Calculated properties

ωB97M-V//r2SCAN+rVV10 predicts that the TaCl5/amorphous SiO2 adsorption system, dried surface with strained, exposed silicon and 1.4 free OH per nm² (coverage 0.69 per nm², reacted: its Ta on 1 O, 1 of its Cl on 1 Si, inserted into a surface bond, and in the surface 1 Si-O bond opened) (remark: the same calculation in r2SCAN+rVV10 missed its lab check; one small patch, and a learned potential made the glass; the surface is metastable, as it has a lower form; other products may be lower) has a reactive adsorption energy E_ads vs. gas-phase adsorbate (more negative = stronger binding) of -2.18 eV. HSE06-D3//r2SCAN+rVV10 gives Cl2 adsorbed on Si(100)-(2×1), with one H on each dimer atom (coverage 0.85 per nm², reacted: split into 2 × Cl (on Si), 1 Cl-Cl bond opened) (remark: not checked against measurements; other products may be lower) a reactive adsorption energy E_ads vs. gas-phase adsorbate (more negative = stronger binding) of -3.66 eV. r2SCAN+rVV10 predicts that NH3 adsorbed on GaAs(110) with one OH on each top Ga and one H on each top As (coverage 0.74 per nm², reacted: NH4 (with H from the surface, unbound)) (remark: not checked against measurements; the surface is metastable, as it has a lower form; other products may be lower) has a reactive adsorption energy E_ads vs. gas-phase adsorbate (more negative = stronger binding) of -1.32 eV. vdW-DF2 predicts that SiMeCl3 adsorbed on bare Co(0001) (coverage 1.19 per nm², reacted: split into SiCH3Cl (on Co) and 2 × Cl (on Co), 2 Si-Cl bonds opened) (remark: the same calculation in r2SCAN+rVV10 missed its lab check; other products may be lower) has a reactive adsorption energy E_ads vs. gas-phase adsorbate (more negative = stronger binding) of -1.08 eV.